Computed values

Crystal & Symmetry & Theory & Remark & Formation energy [eV per atom] \\
\hline
Ba3Ge4 & Immm & MACE-MPA-0 (machine-learned potential) & - & -0.56 \\
TaSn$_{2}$SSe$_{5}$ & P3m1 & HSE06+D3(BJ) & doubtful: it includes the strain energy of another functional's geometry & -0.56 \\